Compound  Symmetry  Case  Functional  Remark  Result
amorphous mixed oxide of indium, gallium and zinc in the atomic proportions 1:3:2  -  In atom (bonded to 6 O; to 5 O without the defect; 2.92 Å from the defect) at interstitial H (charge +1; as a hydroxyl; nearest metals Ga at 2.3 Å, Zn at 2.7 Å, In at 2.7 Å, Ga at 2.9 Å and In at 2.9 Å)  r2SCAN meta-GGA  such values missed their lab check, which had only other elements; a learned potential made the glass  quadrupole coupling C_Q of ¹¹⁵In 263 MHz; field-gradient asymmetry η 0.45
Os  P63/mmc  free-standing 3.09 nm thick (10-10) film, 26 atomic layers, both faces Os-terminated and cut 0.79 Å above the next layer  PBEsol + non-self-consistent spin-orbit coupling on rescaled r2SCAN geometries  functionals differ widely on its moments  density of states at the Fermi level 0.716 states/(eV atom)
V_O in free-standing monolayer SnO  -  -  r2SCAN+rVV10+SOC  an unsure charge correction; such values missed their lab check  transition level above valence band (+2/+1) 0.90 eV; transition level below conduction band (+2/+1) 2.51 eV; transition level relative to the vacuum level (+2/+1) -4.96 eV
Si0.5Ge0.5(100)-(2×1) slab with every dimer atom bonded to a single H  -  etch step (*Ge)2(*SiH)Ge(OH) + H2O(g) + H2O(g) → (*Ge)2Ge(OH)2 + *SiH2 + H2O(g) (H2O breaking the Ge-Si dimer bond, with a second H2O as the proton's relay), cell area 1.22 nm²  r2SCAN+rVV10  not checked against measurements; one random arrangement of the alloy  co-adsorption energy of both molecules before reaction (negative if bound) -0.92 eV; reaction energy (from the separated reactants to the separated products) -0.41 eV; reaction energy (from the separated reactants to the adsorbed products, before desorption) -0.67 eV; desorption energy of the gaseous product 0.27 eV
metal-insulator-metal structure with Pt(111) electrodes and an amorphous Al2O3 dielectric  -  Al atom (bonded to 6 O at 1.86 to 2.12 Å; 3.4 Å into the amorphous Al2O3 from the electrode's outer plane) in a stack  PBEsol ΔSCF on r2SCAN geometries  atoms' shifts narrowly missed their lab check; one small model of the interface; the oxide's binding energies are probably too high  core-level Al 2p binding energy (from the Fermi level, calibrated to one measured line) 74.26 eV
gaseous WF5Cl  -  -  PBE0-D3(BJ)  -  dipole moment 0.91 D; HOMO energy -10.59 eV; calculated HOMO-LUMO gap 5.86 eV; zero-point energy 35.2 kJ/mol; standard entropy at 298 K 378 J/(mol K); harmonic wavenumber of the strongest infrared band 708 cm-1
(0001) face of beta-Si3N4 bearing 6.0 NH2 and 6.0 NH species per square nanometre  -  N atom (in C6H19HfN4; bonded to 2 C and Hf; one of 2 alike) of the adsorbed product of the step N-Hf(NEtMe)3* + N2H4 → N-Hf(NEtMe)2(NHNH2)* + HNEtMe (earlier: Hf(NEtMe)4 binds at N-H and loses NEtMe as HNEtMe), adsorbed at an areal density of 0.67/nm²  HSE06 ΔSCF on r2SCAN+rVV10 geometries  its lab check passed, but had no case like this; the product may have lower forms  core-level N 1s binding energy (from the vacuum level of the adsorbate-free surface, calibrated to one measured line) 401.23 eV; core-level N 1s binding-energy shift (relative to the substrate's own line) 0.80 eV
Ag + Ir system (two neutral atoms in free space)  -  sign convention: + for a positive Ir end, state: lowest found  scalar-relativistic r2SCAN  -  dipole moment (0.4 Å apart) -0.12 D; dipole moment (0.45 Å apart) 0.39 D; dipole moment (0.5 Å apart) 0.53 D; dipole moment (0.6 Å apart) 0.74 D; dipole moment (0.7 Å apart) 0.85 D; dipole moment (0.8 Å apart) 0.71 D
crystalline Os(acac)3  -  molecular crystal, P21/c, Z = 4 per primitive cell, hypothetical packing taken from the Ru analogue, ordered model of a disordered structure  rev-vdW-DF2  -  mean Os-O bond length 2.013 Å; shortest intermolecular O-H contact 2.29 Å; shortest intermolecular C-H contact 2.76 Å; shortest intermolecular H-H contact 2.22 Å; shortest intermolecular Os-C contact 4.34 Å
Sr + Mo system (two neutral atoms in free space)  -  lowest electronic state identified  scalar-relativistic r2SCAN  -  highest occupied orbital energy (2.4 Å apart) -2.99 eV; highest occupied orbital energy (2.6 Å apart) -2.57 eV; highest occupied orbital energy (2.8 Å apart) -3.19 eV; highest occupied orbital energy (3 Å apart) -3.24 eV
amorphous SiO2 with 4.1 OH per nm²  -  tricarbonyl(1,3-cyclohexadiene)ruthenium adsorbed on a full inhibitor layer of (dimethylamino)trimethylsilane (bound by SiMe3(NMe2) + H* → SiC3H9* + C2H7N; 2.8 per nm²), less one molecule per cell,, 1.45 nm² cell, gas at 10 Pa  transition-state theory on optB88-vdW//r2SCAN+rVV10  not checked against measurements; one patch of a glass that a learned potential made; the slab has a lower form; with estimated vibrations  log10 of the equilibrium fractional coverage by the intact molecule, ignoring reactions (250 °C) -6.4
fluorine-terminated silicon (110) with one Si-F bond per top-layer atom  -  etch step (*Si)(*SiF)2SiF + HF(g) → (*Si)(*SiF)SiF2 + *SiHF (HF breaking the Si-Si chain bond), in-plane cell area of 1.25 nm²  r2SCAN+rVV10  -  zero-point correction to the activation barrier (from the adsorbed state) -0.11 eV; zero-point correction to the transition-state energy (relative to the separated reactants) -0.06 eV; zero-point correction to the adsorption energy before reaction 0.05 eV; zero-point correction to the reaction energy (from the separated reactants to the product) 0.05 eV